Q: What does DFT (PBE) give for GaN<sub>3</sub>ScY (space group P3m1)?
A: The bulk modulus is 179 GPa.

Q: What does MACE-MPA-0 (machine-learned potential) give for Pb<sub>3</sub>S<sub>2</sub>Se<sub>2</sub>Zn (space group Cm)?
A: The bulk modulus is 18 GPa.

Q: What does SevenNet-0 (machine-learned potential) give for CoFePtRh (space group Pmmm)?
A: The bulk modulus is 165 GPa.

Q: What does DFT (PBEsol) give for PdAl (space group R-3m) (on the lattice of AuAl)?
A: The bulk modulus is 76 GPa.

Task: estimate the DFT (PBE) result for simple cubic antimony (at 0.5 GPa).
Answer: bulk modulus 59 GPa
In experiments on Sb (R-3m) at ambient pressure, the bulk modulus is 42 GPa (298 K).

Task: estimate the SevenNet-0 (machine-learned potential) result for Hf<sub>2</sub>N<sub>2</sub>S (space group P-3m1).
Answer: bulk modulus 160 GPa

Task: estimate the PBE+D3 result for CuAu-I ordered InGaAs2 (space group P-4m2).
Answer: bulk modulus 57 GPa

Task: estimate the PET-OMat-S (machine-learned potential) result for Mn2STe (space group Cm).
Answer: bulk modulus 36 GPa

Task: estimate the WC result for ordered Mg<sub>0.5</sub>Zn<sub>0.5</sub>Se (space group Pmn2<sub>1</sub>).
Answer: bulk modulus 55 GPa

Task: estimate the SevenNet-l3i5 (machine-learned potential) result for Hf5Al2C3 (space group R-3m).
Answer: bulk modulus 141 GPa

Task: estimate the PBEsol+D3 result for AlAuS<sub>2</sub> (space group P6<sub>3</sub>/mmc).
Answer: bulk modulus 91 GPa

Task: estimate the MACE-MPA-0 (machine-learned potential) result for Sn3GeO8 (space group P2/m).
Answer: bulk modulus 183 GPa

Q: What does MACE-MPA-0 (machine-learned potential) give for LiSbTe<sub>2</sub> (space group R-3m)?
A: The bulk modulus is 28 GPa.

Q: What does rVV10 give for 6H-lead iodide?
A: The bulk modulus is 17 GPa.
Experiment gives PbI2 (P-3m1) a bulk modulus of 15.3 GPa.

Task: estimate the PET-MAD-S 1.6+D3(BJ) (machine-learned potential) result for Al3As2P (space group P3m1).
Answer: bulk modulus 73 GPa

Q: What does RPBE give for cubic SrF2 (space group Fm-3m)?
A: The bulk modulus is 56 GPa.
In the lab, SrF2 (Fm-3m) shows a bulk modulus of 69.9 GPa.